Simulation summary

At the GGA-PBEsol level, WNbRuNi (space group Pmmm, No. 47) shows a K_0 of 268 GPa.
According to r²SCAN, BaCo2F6 (space group P-31m, No. 162) (under uniaxial strain of +1.6% in the [11-20] direction) has a total magnetic moment per atom of 0.7 Bohr magnetons per atom.